First-principles data

| Formula | Case | Functional | Remark | Result |
|---|---|---|---|---|
| reaction Rh(EtCp)(cod)* → Rh(cyclo[CH2CH2CHCHCH2CHCHCH])(EtCp)* + H* on Rh(211) | cod: 1,5-cyclooctadiene | RPBE//rev-vdW-DF2 | the barrier may be far too high, as the path may not begin at the reactant's lowest pose | apparent activation barrier, referenced to the gas-phase reactant 1.43 eV |
| decomposition of surface-bound (CH3)2NNH2 to surface-bound CH3N(CH2)NH2 and H on Ir(111) with 11.6 coadsorbed F atoms per nm² | surface cell area 1.03 nm² | r2SCAN+rVV10//rev-vdW-DF2 | the same calculation in rev-vdW-DF2 missed its lab check on clean surfaces' barriers; any barrier to entering the layer is left out | apparent activation barrier, referenced to the gas-phase reactant -4.15 eV |
| SiHI3_ads → SiHI2_ads + I_ads on silicon-terminated NbSi2(10-12) | - | r2SCAN+rVV10//rev-vdW-DF2 | the same calculation in rev-vdW-DF2 missed its lab check; the barrier may be too low, as DFT didn't follow the whole path | apparent activation barrier, referenced to the gas-phase reactant -1.65 eV |
| decomposition of adsorbed SiCl3N(C(CH3)(NCH3))(CH3) to adsorbed SiCl2N(C(CH3)(NCH3))(CH3) and an adsorbed chlorine atom on the silicon-terminated (011) surface of IrSi (indexed with b < a < c) | - | RPBE//rev-vdW-DF2 | DFT didn't follow the whole path | apparent activation barrier, referenced to the gas-phase reactant 0.85 eV |
| decomposition of surface-bound MoOCl4 to surface-bound MoCl4 and O on Mo(110) with 5.3 coadsorbed Cl atoms per nm² | surface cell area 1.12 nm² | rev-vdW-DF2 | this method missed its lab check on clean surfaces' barriers; the saddle has no imaginary mode on a rigid slab; the layer rearranges into a higher form than its reference, and a lower one may exist; the barrier may be too low, as DFT didn't follow the whole path | apparent activation barrier, referenced to the gas-phase reactant -4.11 eV; transition-state energy relative to that on the clean surface, both referenced to the gas phase 1.81 eV |
| reaction cyclo[CH2CH2CH2CH2CH2]* → cyclo[CH2CH2CH2CH2CH]* + H* on Si-terminated hexagonal MoSi2(10-11) | - | RPBE//rev-vdW-DF2 | the barrier may be too low, as DFT didn't follow the whole path | apparent activation barrier, referenced to the gas-phase reactant 2.01 eV |
| decomposition of surface-bound RuO2 to surface-bound RuO and O on Ru(0001) with 3.9 coadsorbed CO per nm² | surface cell area 1.02 nm² | r2SCAN+rVV10//rev-vdW-DF2 | the same calculation in rev-vdW-DF2 missed its lab check on clean surfaces' barriers; any barrier to entering the layer is left out | apparent activation barrier, referenced to the gas-phase reactant -4.70 eV |
| the reaction SiF3I* → SiF2I* + F* on Ru/Si-terminated CsCl-type RuSi(110) | - | RPBE//rev-vdW-DF2 | only an estimate, as no saddle converged | apparent activation barrier, referenced to the gas-phase reactant 1.74 eV |
| the reaction HCl* → Cl* + H* on Si-terminated Mo3Si(110) | - | RPBE//rev-vdW-DF2 | the saddle is mainly another motion than the bond's breaking | apparent activation barrier, referenced to the gas-phase reactant 0.13 eV |
| NiSi(010) surface step SiClF3(ad) → SiClF2(ad) + F(ad) (Ni/Si-terminated, cell edges b < a < c) | - | RPBE//rev-vdW-DF2 | - | apparent activation barrier, referenced to the gas-phase reactant 1.19 eV |
| reaction Co(iPr-amd)2* → Co(iPr-amd)* + iPr-amd* on Al/Co-terminated CoAl(110) | iPr-amd: N,N'-diisopropylacetamidinate | rev-vdW-DF2 | this method missed its lab check; the saddle has no imaginary mode on a rigid slab; the program warned about an electronic state; DFT didn't follow the whole path | apparent activation barrier, referenced to the gas-phase reactant -2.13 eV |
| loss of one N atom from adsorbed HCN to the Cu(111) surface, leaving CH* and N* | - | RPBE//rev-vdW-DF2 | - | apparent activation barrier, referenced to the gas-phase reactant 2.73 eV |
| SiH3CH3* → CH3* + SiH3* step on the Si-terminated PtSi(011) surface, indexed with b < a < c | - | RPBE//rev-vdW-DF2 | - | apparent activation barrier, referenced to the gas-phase reactant 1.71 eV |
| AlFI2* → AlFI* + I* on Al/Ni-terminated NiAl(110) | - | r2SCAN+rVV10//rev-vdW-DF2 | the same calculation in rev-vdW-DF2 missed its lab check | apparent activation barrier, referenced to the gas-phase reactant -2.32 eV |
| splitting of surface-bound Al(C2H5)2(acac) into Al(C2H5)2 and acac adsorbates on the IrAl(110) surface terminated by aluminum and iridium | acac: acetylacetonate | optB88-vdW//rev-vdW-DF2 | the same calculation in rev-vdW-DF2 missed its lab check; the barrier may be far too high, as the path may not begin at the reactant's lowest pose | apparent activation barrier, referenced to the gas-phase reactant -1.07 eV |
| the reaction Rh(C2H4)2(Cp)* → Rh(C2H4)(Cp)* + C2H4* on Si-terminated MnP-type RhSi(011) (axes b < a < c) | - | RPBE//rev-vdW-DF2 | - | apparent activation barrier, referenced to the gas-phase reactant 0.91 eV |